When the barium iron selenide Ba3Fe3Se7 (P63mc) is calculated with r2SCAN (remark: With all its spins parallel, the crystal lies 246 meV per spin above this order in r2SCAN+rVV10, which is far more than in the model. So its spins don't follow the model, and none of these values can be relied on), the Curie Weiss temperature is -516 K. When Cu2FeGeS4 (I-4) is calculated with r2SCAN, the Curie Weiss temperature is -117 K. When intermetallic Ti2V2Ni (I4/mmm) is calculated with r2SCAN (remark: With all its spins parallel, the crystal lies 1.8 meV per spin above this order in r2SCAN, which is far less than in the model. So its spins don't follow the model, and none of these values can be relied on), the Curie Weiss temperature is -294 K. When KCdCrCl6 (P-31c) is calculated with r²SCAN+U+rVV10, the Curie Weiss temperature is -3.0 K. We ran r²SCAN+rVV10 on GdTl2P2S7 (C2/m) and found that its Curie Weiss temperature is -0.51 K. We ran r²SCAN+U+rVV10 on RbNiI3 (P63/mmc) and found that its Curie Weiss temperature is -85 K. We ran r2SCAN on AgSbAsO6 (C2/c) and found that its Curie Weiss temperature is -112 K. When the barium yttrium cobalt oxide Ba4YCo3O12 (Cm) is calculated with r²SCAN+U, the Curie Weiss temperature is 16 K.